Computed values

compound & system & functional & remark & energy of mixing from MoReS4 and MoReSe4 as such sheets [meV/atom] \\
\hline
MoReSe$_2$S$_2$ & nanosheet & DFT-LDA & doubtful: it includes the strain energy of another functional's geometry & -3.868 \\